DFT results

cyclo[C(CH3)CH(O)CHCHCH](ads) + O(ads) → cyclo[C(CH3)CH(O)CHCCH](ads) + OH(ads) on Ir(100) / RPBE//rev-vdW-DF2 (remark: the barrier may be too low, as DFT didn't follow the whole path) / activation barrier with respect to the separately adsorbed reactants: 1.20 eV
the reaction Rh(CH2CHCH2)2* + H* → Rh(CH2CHCH2)* + CH3CHCH2* on Rh(100) / RPBE//rev-vdW-DF2 (remark: the saddle is only one stage's, and another may be higher; DFT didn't follow the whole path) / activation barrier with respect to the separately adsorbed reactants: 0.84 eV